Calculated properties

Calculations on Pb4HfO6 (R-3c) with SevenNet-0 (machine-learned potential) (remark: without LO-TO splitting) yield a maximum zone-center phonon frequency (no LO-TO splitting) of 569 1/cm.
Calculations on Ga2AlBi3 (P6_3mc) with DFT (PBE) yield an E_form of 0.05 eV per atom.
With PET-MAD-S 1.6 (machine-learned potential), we obtain for LuBiTa2Se8 (Cm) (remark: without LO-TO splitting) a maximum zone-center phonon frequency (no LO-TO splitting) of 298 1/cm.
With rigid-ion Morse (force field), we obtain for ordered Sn0.25Si0.75O2 (Immm) (-3% (010) biaxial strain) an atomic volume of 8.9 Å^3/atom.